DD-r2SCANH with spin-orbit coupling predicts that Ruddlesden–Popper Ti2Sr3O7 (I4/mmm) has a DD-r2SCANH minimum direct gap minus fundamental gap of 0.26 eV.
DD-r2SCANH with spin-orbit coupling predicts that ZrSn4O10 (zirconium tin oxide) (P-1) has a DD-r2SCANH minimum direct gap minus fundamental gap of 0.00 eV.
DD-r2SCANH with spin-orbit coupling predicts that CuBC4N4 (P-43m) has a DD-r2SCANH minimum direct gap minus fundamental gap of 0.15 eV.
DD-r2SCANH with spin-orbit coupling gives KNb3O8 (potassium niobium oxide) (P2_1/m) a DD-r2SCANH minimum direct gap minus fundamental gap of 0.07 eV.
DD-r2SCANH with spin-orbit coupling predicts that Be2SnSiP4 (I-4) has a DD-r2SCANH minimum direct gap minus fundamental gap of 0.35 eV.
DD-r2SCANH with spin-orbit coupling predicts that La2ZrO5 (lanthanum zirconium oxide) (Pnma) has a DD-r2SCANH minimum direct gap minus fundamental gap of 0.00 eV.
DD-r2SCANH with spin-orbit coupling predicts that Lu2Hf2O7 (lutetium hafnium oxide) (C2/m) has a DD-r2SCANH minimum direct gap minus fundamental gap of 0.20 eV.
DD-r2SCANH with spin-orbit coupling predicts that calcite-type ZnCO3 has a DD-r2SCANH minimum direct gap minus fundamental gap of 0.95 eV.